Calculated properties

amorphous tantalum aluminum oxide (Ta0.82Al0.18O2.32) / r2SCAN+rVV10 (remark: a learned potential made the glass; this method failed its lab check; its conductivities tend to be low) / Allen–Feldman thermal conductivity κAF at 300 K: 0.682 W m-1 K-1 / thermal diffusivity κ/(ρc) at 300 K: 0.309 mm²/s
a-C:H (44 at.% H, 1.779 g/cc) / r2SCAN+rVV10 (remark: a learned potential made the glass; this method failed its lab check; its conductivities tend to be low) / κAF(100 K): 0.356 W m-1 K-1 / κAF(150 K): 0.538 W m-1 K-1 / κAF(200 K): 0.688 W m-1 K-1 / κAF(250 K): 0.812 W m-1 K-1 / κAF(400 K): 1.07 W m-1 K-1 / κAF(500 K): 1.18 W m-1 K-1
amorphous Ti51Al31Nb18 oxide / r2SCAN+rVV10 (remark: a learned potential made the glass) / ρ: 3.91 g/cm³
a-IGZO (Zn:Ga:In = 69:22:9) / r2SCAN+rVV10 (remark: a learned potential made the glass) / isochoric specific heat capacity from harmonic phonons at 500 K: 0.548 J/(g K) / isochoric specific heat capacity from harmonic phonons at 600 K: 0.563 J/(g K)
a-SiAlON (22.6 at.% Si, 16.3 at.% Al, 44 at.% O and 17.1 at.% N) / r2SCAN+rVV10 (remark: a learned potential made the glass) / isochoric specific heat capacity from harmonic phonons at 500 K: 0.984 J/(g K) / isochoric specific heat capacity from harmonic phonons at 600 K: 1.05 J/(g K)
amorphous tantalum titanium lanthanum niobium oxide (Ti/(Ta+Ti+La+Nb) = 0.24, La/(Ta+Ti+La+Nb) = 0.15, Nb/(Ta+Ti+La+Nb) = 0.11) / r2SCAN+rVV10 (remark: a learned potential made the glass) / Cahill-Pohl minimum thermal conductivity at 300 K: 0.82 W m-1 K-1 / κ_min (Cahill-Pohl, high-T limit): 0.89 W m-1 K-1 / speed of sound (longitudinal): 4.44 km/s / transverse elastic wave velocity: 2.32 km/s
amorphous Nb48Hf30Ta14Ti8 oxide / DFT-r2SCAN (remark: a learned potential made the glass) / static dielectric constant ε0: 18.551
amorphous silicon hafnium aluminum oxide (Hf/(Si+Hf+Al) = 0.34, Al/(Si+Hf+Al) = 0.29) / r2SCAN+rVV10 (remark: a learned potential made the glass) / ρ: 4.941 g/cm³ / modulus of elasticity in tension: 102.486 GPa / average cation coordination number: 4.829 / bond length averaged over all bonds: 1.877 Å / formation energy: -3.262 eV per atom
a-SiTaON (22.3 at.% Si, 10 at.% Ta, 63.6 at.% O and 4.1 at.% N) / DFT-r2SCAN (remark: a learned potential made the glass) / formation energy: -2.767 eV per atom
amorphous tantalum titanium niobium oxide (Ti/(Ta+Ti+Nb) = 0.42, Nb/(Ta+Ti+Nb) = 0.08) / r2SCAN+rVV10 (remark: a learned potential made the glass; this method failed its lab check; its conductivities tend to be low) / κAF(600 K): 0.944 W m-1 K-1
amorphous Al60La33Mg7 oxynitride with 21% N / r2SCAN+rVV10 (remark: a learned potential made the glass) / ρ: 4.481 g/cm³ / modulus of elasticity in tension: 113.473 GPa / average cation coordination number: 5.054 / bond length averaged over all bonds: 2.141 Å / formation energy: -2.938 eV per atom
a-ZrO2, C-for-O substitution (C_O) / DFT-HSE06 (remark: this method failed its lab check; a learned potential made the glass; often metastable) / CTL standard deviation across sites, (0/-1), relative to E_VBM: 0.27 eV / CTL standard deviation across sites, (+1/-1), relative to E_VBM: 0.19 eV
a-Ga2O3, H-for-O substitution (H_O), ⟨…⟩ over sites / DFT-HSE06 (remark: this method failed its lab check; a learned potential made the glass) / effective U for charge state 0: -1.09 eV
a-Se-Ge-Te (33 at.% Ge and 13 at.% Te, balance Se) / r2SCAN with HSE06's shift (remark: a learned potential made the glass; this method failed a lab check: Tauc gap, between like materials) / computed Tauc optical gap: 1.270 eV
amorphous Sb23As19Se58 / r2SCAN with HSE06's shift (remark: a learned potential made the glass; this method failed a lab check: Tauc gap, between like materials) / computed Tauc optical gap: 1.435 eV
amorphous Sn65In29W6 oxide / r2SCAN+rVV10 (remark: a learned potential made the glass) / isochoric specific heat capacity from harmonic phonons at 500 K: 0.427 J/(g K) / isochoric specific heat capacity from harmonic phonons at 600 K: 0.441 J/(g K)